Calculated properties

Nb2Mn3Al (P63/mmc), Hf substituting for Nb, 1 in 12 by PBEsol+DMFT -> largest persistent d-electron local moment in the paramagnet 0.889 μB, largest instantaneous d-shell moment m_inst 2.174 μB
ordered Ta0.5Nb0.5Mo (P4/mmm, #123), W incorporated on the Mo sublattice (W_Mo), 6.25% W doping by r2SCAN+SOC -> density of states within about 0.4 eV of the Fermi energy 0.675 states/eV per atom
InGa2Sb3 (C2221), (110) surface, 12.0 Å film by MACE-MPA-0 (machine-learned potential) -> surface formation energy 0.3 J m⁻²
V2FeS4 (C2/m, #12) by PBEsol+SOC -> total magnetic moment per atom 0.4 μ_B/atom
CdIn2Se4 (Fmm2, #42), Sc incorporated on the In sublattice (Sc_In) (site 2 of 2), 1 out of 8 by r2SCAN -> calculated largest energy gap near the Fermi level 1.458 eV, calculated energy separation between the highest filled and lowest empty states 1.458 eV [experiment: undoped CdIn2Se4 (phase not stated): band gap 1.55 eV (298 K)]
Ti3B4 (Immm, #71) by r2SCAN -> V/N 10 Å^3/atom
GaSb-I, Zr incorporated on the Ga sublattice (Zr_Ga), 1 out of 16 by AM05 -> total spin magnetic moment of the cell 0.924 μB, largest single-site spin moment (m_max) 0.460 μB
AlIn3PAsSb2 (Amm2, #38) by PET-OMat-S (machine-learned potential) -> longitudinal acoustic velocity (polycrystalline average) 4.013 km/s, aggregate shear-wave velocity V_S 2.219 km/s, Debye temperature from elastic constants 235.7 K
ordered HgS0.25Se0.75 (Pmm2, #25), neutral Hg vacancy (V_Hg) (next to 1 S and 3 Se), 32-atom host supercell by optB88-vdW -> calculated energy separation between the highest filled and lowest empty states 0.000 eV
LiGaPb2O6 (P-31m), Sb substituting for Pb, 1 in 6 by PBEsol -> average distance from the dopant site to its 6 nearest neighbors 2.000 Å, atomic volume change ΔΩ/Ω_0 4.033 %
CaMg3 (P6_3/mmc, #194), (0001) surface plane, d_slab = 10.6 Å by r2SCAN -> surface formation energy 0.6 J m⁻²
C3N2H4I (C2/m, #12), ultrathin sheet, layer count 1 by HSEsol -> calculated E_g^dir 3.740 eV
WMoC (P-3m1, #164), (10-10) surface plane, d_slab = 5.3 Å by HSE06 -> density of states within about 0.2 eV of the Fermi energy 0.557 states/eV per atom
K2YSbTe4 (P2/m, #10), neutral Sb antisite on the Y site (Sb_Y), 32-atom supercell, referenced to the pure elements by r2SCAN -> formation energy 4.3 eV
CrMo3C2N2 (P3m1, #156), (11-20) surface plane, d_slab = 4.2 Å by HSE03 -> density of states within about 0.2 eV of the Fermi energy 0.494 states/eV per atom
RhIn2 (Fm-3m, #225), (311) surface plane, d_slab = 11.4 Å by optB88-vdW (remark: doubtful: it includes the strain energy of another functional's geometry) -> surface formation energy 1.2 J m⁻²
CoNi3Cu2Al6 (Amm2), neutral Al-on-Ni antisite (site 1 of 3), 24-atom cell by r2SCAN -> avg. 1NN radial relaxation around the defect (+ outward, − inward) 0.049 Å, maximum host-atom displacement Δr_max 0.099 Å
Li3NbO4 (I-43m, #217), N incorporated on the O sublattice (N_O) (next to 3 Li and 3 Nb), 1 out of 16 by mTASK -> total spin magnetic moment of the cell 1 μB, largest single-site spin moment (m_max) 0.581 μB
Ti3S5Te (P3m1, #156) by PBEsol -> density of states within about 0.4 eV of the Fermi energy 0.390 states/eV per atom
NbSn3S8, Ta incorporated on the Nb sublattice (Ta_Nb) in a sheet, 1 out of 4 by rev-vdW-DF2 -> E_vac − E_F 6.0 eV
Li2O (P4_2/mnm, #136), (001) surface plane, d_slab = 13.8 Å by r2SCAN -> surface formation energy 1.3 J m⁻²
LiBa2AgP2 (P-6m2, #187), Pd incorporated on the Li sublattice (Pd_Li), 1 out of 4 by AM05 (remark: doubtful) -> total spin magnetic moment of the cell 0.001 μB, largest single-site spin moment (m_max) 0.000 μB
TaMoN (P4/nmm, #129) by r2SCAN-L -> density of states within about 0.4 eV of the Fermi energy 0.287 states/eV per atom
HfSn2GeO8 (Cm, #8), neutral O vacancy (V_O) (site 7 of 8), 36-atom host supercell by HSE06 -> avg. 1NN radial relaxation around the defect (+ outward, − inward) -0.031 Å, maximum host-atom displacement Δr_max 0.164 Å